TlFeO2 in R-3c, transition: Néel; r2SCAN linear response, mean field; molecular-field Néel point from a linear-response calculation: 1498 K
Sc2VTe4 in Cm; r2SCAN linear response, mean field; molecular-field Néel point from a linear-response calculation: 92 K
Cs2CoFe2O6 in I-42d; r2SCAN linear response, mean field; molecular-field Néel point from a linear-response calculation: 2152 K
tetragonal Ruddlesden–Popper Ca3Mn2O7; r2SCAN linear response, mean field; molecular-field Néel point from a linear-response calculation: 281 K
chromium thiophosphate (CrPS4) in C2/m; r2SCAN linear response, mean field; molecular-field Néel point from a linear-response calculation: 119 K
RbKPd2F6 in Fm-3m; r2SCAN linear response, mean field; molecular-field Néel point from a linear-response calculation: 1082 K
infinite-layer SrFeO2 in P4/mmm; r2SCAN linear response, mean field; molecular-field Néel point from a linear-response calculation: 627 K
CuNi2O3 in Cmcm, transition: Néel; r2SCAN linear response; molecular-field Néel point from a linear-response calculation: 464 K; Weiss constant θ from linear-response J_ij: -333 K; magnon bandwidth from linear-response theory: 255 meV; spin-wave velocity v_sw from linear-response theory: 59.7 km/s